Formula  Space group  Case  Method  Remark  Magnetic moment [μB per atom]
Rh2Ni3(0 0 1)  Immm, #71  12.8 Å slab  HSE12s  doubtful: the cells may be in different spin or electronic states, so their differences needn't come from the stated change  1.11
PrAuAl  Pnma, #62  -  GAM  -  0.92
Mn4GaAl(1 0 0)  Cmmm, #65  3.9 Å slab  DFT-HSE06  -  2.48
MgMnBi2S4Cl2(0 1 0)  C2/m, #12  5.7 Å slab  DFT-HSE06  not the ground state  0.50
NbNi8(1 0 0)  I4/mmm, #139  7.5 Å slab  DFT-r2SCAN  -  0.42
UNI  P4/nmm, #129  -  rVV10  -  0.67
MnAl2Ge  Cmcm  (001) surface, 7.9 Å film  DFT (LDA)  -  0.10
RuCo2Ni(11-20)  P-6m2, #187  6.4 Å slab  DFT-HSE06  doubtful: the run may have ended in a false, metastable or unconverged electronic or spin state  1.58